Calculated properties

Calculations on an O atom (bonded to 1 Ga and 2 Zn; 3.15 Å from the defect) at interstitial H (charge -1; as a hydroxyl; nearest metals Zn at 2.4 Å, Zn at 2.5 Å, Zn at 2.6 Å, In at 3.1 Å and Ga at 3.3 Å) in low-density a-InGaZnO4 model with ρ = 5.24 g·cm⁻³ with LAK on r2SCAN geometries (remark: such values missed their lab check; a learned potential made the glass; metals trap two of the electrons, and in HSE06 such forms are almost never as stable as charge +1; includes a lasting rearrangement of the glass; the sign means little, as η is near 1) yield a ¹⁷O C_Q of 3.83 MHz.